Simulation summary

Formula; Theory; Remark; Log10 of the forward rate constant in s⁻¹ (200 °C); Log10 of the forward rate constant in s⁻¹ (300 °C); Log10 of the forward rate constant in s⁻¹ (400 °C); Log10 of the backward rate constant in s⁻¹ (300 °C, per site at unit coverages)
splitting of Ru(CH2CHCHCH2)(CO)2* into co-products Ru(CO)2* and CH2CHCHCH2* on the (0001) face of ruthenium; harmonic transition-state theory on rev-vdW-DF2; "this method missed its lab check on barriers; the saddle has no imaginary mode on a rigid slab"; 10.4; 10.8; 11.1; 7.6
splitting of surface-bound MoCl into adsorbed molybdenum and chlorine atoms on Mo(110); harmonic transition-state theory on r²SCAN+rVV10//rev-vdW-DF2; the same calculation in rev-vdW-DF2 missed its lab check on barriers; 11.8; 12.0; 12.1; 9.3